Computed values

CaIrInGa2Al (Pmma), (001) surface, 21.3 Å film
functional: hybrid DFT (HSE06)
remark: doubtful: it includes the strain energy of another functional's geometry
γ<sub>surf</sub>: 1.10 J/m²

Mg<sub>5</sub>Pt<sub>2</sub> (No. 15), (001) facet, 7.5 Å film
functional: r²SCAN+D3(BJ)+SOC
remark: doubtful: it includes the strain energy of another functional's geometry
γ<sub>surf</sub>: 1.53 J/m²

Sr<sub>3</sub>Mg<sub>2</sub> (No. 123), (101) facet, 12.3 Å film
functional: DFT (PBEsol)
γ<sub>surf</sub>: 0.55 J/m²

Ag<sub>3</sub>CuAl<sub>2</sub> (No. 99), (110) facet, 6.4 Å film
functional: DFT (LDA)
remark: doubtful: it includes the strain energy of another functional's geometry
γ<sub>surf</sub>: 1.26 J/m²

Ge<sub>2</sub>STe (No. 11), (110) facet, 16.4 Å film
functional: DFT (r2SCAN)
γ<sub>surf</sub>: 0.22 J/m²

Cs2NbBr2I4 (C2/m), (110) surface, 13.6 Å film
functional: TM
remark: doubtful: it includes the strain energy of another functional's geometry
γ<sub>surf</sub>: 0.13 J/m²

Ta<sub>2</sub>WO<sub>6</sub> (No. 136), (001) facet, 12.7 Å film
functional: DFT (PBEsol)
γ<sub>surf</sub>: 2.04 J/m²

vacancy-ordered double perovskite Cs<sub>2</sub>HfBr<sub>6</sub> (No. 225), (111) facet, 6.2 Å film
functional: DFT (LDA)
remark: doubtful: it includes the strain energy of another functional's geometry
γ<sub>surf</sub>: 0.10 J/m²